DFT results

- DyWO4 [Cmmm]: PBEsol+SOC density of states within about 0.2 eV of the Fermi level 1.047 states/eV per atom, largest spin moment on one atom 4.621 μB, largest orbital moment on one atom, in size 2.877 μB
- In2GaP2As [C2]: DFT-HSE06 volume 24.7 Å³ per atom
- B20 manganese monogermanide: DFT-HSE06 (remark: doubtful; without LO-TO splitting) highest zone-center phonon frequency 212 cm⁻¹
- RuNi3Si2 [P4mm]: mBEEF volume 11.4 Å³ per atom
- Ba2SbBr [R-3m]: DFT-PBEsol (remark: doubtful) mean electronic relative permittivity 7.358, mean lattice thermal conductivity at 300 K 1.186 W/(m K), lattice thermal conductivity across the c axis at 300 K 1.408 W/(m K), lattice thermal conductivity along the c axis at 300 K 0.742 W/(m K), mean lattice thermal conductivity at 300 K with a single isotope of each element 1.189 W/(m K), long-wavelength refractive index (mean over directions) 2.712
- VWMo2S6Se2 [P1]: HSE06+D3(BJ) volume 16.8 Å³ per atom
- GaAlSb2 [I-42d]: B3PW91 calculated band gap 1.71 eV
- Ga3NPSb [P3m1]: DFT-PBEsol (remark: without LO-TO splitting) highest zone-center phonon frequency 558 cm⁻¹
- NbPt2 [I4/mmm]: DFT-r2SCAN (remark: without LO-TO splitting) highest zone-center phonon frequency 171 cm⁻¹
- RuRh2Ag [P4/mmm]: DFT-PBEsol resistivity at 300 K 9.9 μΩ cm
- Sc5YN6 [P-3m1]: DFT-HSE06 calculated smallest direct gap 1.873 eV
- Sr3Cr2O6 [I4/mmm]: DFT-r2SCAN lowest optical phonon at the zone centre (negative if imaginary) 88.79 cm⁻¹
- Be2Pb2BiSb3 [C2]: DFT-r2SCAN density 6.965 g/cm³, mean distance to the nearest neighbour 2.586 Å, lattice constant a 13.95 Å, lattice constant b 6.200 Å, lattice constant c 6.194 Å, β of the conventional cell 116.3 °
- BeHg2ZnS4 [P3m1]: PET-OMAD-S (machine-learned potential) shear modulus (Hill average) 23.56 GPa, Young's modulus (Hill average) 63.20 GPa, elastic constant C11 85.09 GPa, elastic constant C12 47.60 GPa, elastic constant C13 49.58 GPa, elastic constant C33 153.4 GPa
- Ce2CuO4 [Cmce]: MACE-MPA-0 (machine-learned potential) formation energy -2.68 eV per atom
- CaPdSn [P4/nmm], on the lattice of CaNiSn: HISS lowest optical phonon at the zone centre (negative if imaginary) 59.12 cm⁻¹